{"compound": "4H-SiC", "space_group": "P63mc", "system": "N on C's site next to a vacancy of C, on the hexagonal site of C and the quasi-cubic site of C, net spin 0 μB at charge +1 and 1 μB at charge 0, in a metastable form at charge +1", "method": "r2SCAN", "remark": "such barriers missed their lab check, and real ones can be far lower", "Marcus capture barrier (electron capture at charge +1) [eV]": 0.31, "Marcus capture barrier (hole capture at charge 0) [eV]": 0.24}